Computed values

r²SCAN run on LaScF6 in Fm-3m finished: enthalpy of formation = -4.28 eV per atom
r²SCAN run on Ca1 Mg4 P4 Zn1 in P3m1 finished: enthalpy of formation = -0.90 eV per atom
r²SCAN run on Ba2 O4 Ti1 in Ama2 finished: enthalpy of formation = -3.23 eV per atom; vs measured: Ba2 O4 Ti1 (monoclinic, P21/c): formation enthalpy = -2233.4 kJ/mol (298 K)
r2SCAN+U+rVV10 run on BaFeBO4 in P63 finished: enthalpy of formation = -2.52 eV per atom